DFT results

r2SCAN gives C7H6ClNO2 (space group P-1, No. 2) (pressure: 4.5 GPa) a harmonic mean of the directional hole effective masses of 3.164 m0. GLLB-SC predicts that CB4Cl6O (space group R3m, No. 160) (remark: doubtful) has a harmonic mean of the directional hole effective masses of 5.314 m0. LDA gives iron niobium sulfide (FeNb2S6) (space group Cm, No. 8) (-0.8% uniaxial deformation along [010]) (remark: doubtful) a harmonic mean of the directional hole effective masses of 2.395 m0. PBEsol predicts that AuSb3O6 (space group P2/m) (at 10 GPa) (remark: doubtful) has a harmonic mean of the directional hole effective masses of 1.938 m0. GLLB-SC gives C12H12N2Se2 (space group P-1) a harmonic mean of the directional hole effective masses of 2.282 m0. GLLB-SC predicts that hexagonal LiO (space group P6_3/mmc, No. 194) (-0.75% uniaxial deformation along [1-100]) (remark: doubtful) has a harmonic mean of the directional hole effective masses of 3.155 m0. HSE06 predicts that Li2MgSiS4 (space group I-4, No. 82) (-2% equibiaxial strain in (001)) (remark: doubtful) has a harmonic mean of the directional hole effective masses of 1.607 m0. r2SCAN+rVV10 gives GeFBr (space group P21/m) (on the lattice of SnFBr) a harmonic mean of the directional hole effective masses of 1.378 m0. r2SCAN gives Zn2CdSe3 (space group Cmc21) (on the lattice of Zn2CdS3) a harmonic mean of the directional hole effective masses of 0.341 m0. r2SCAN predicts that barium indium oxide (Ba2In2O5) (space group P2_1/c, No. 14) has a harmonic mean of the directional hole effective masses of 2.504 m0 and a 50th-percentile optical transition energy of 8.161 eV. LDA predicts that C7H5ClO2 (space group P2_1, No. 4) (remark: doubtful) has a harmonic mean of the directional hole effective masses of 3.240 m0. HSE06 predicts that CrGeF4 (space group C2/c, No. 15) (remark: not the ground state; doubtful) has a harmonic mean of the directional hole effective masses of 4.844 m0.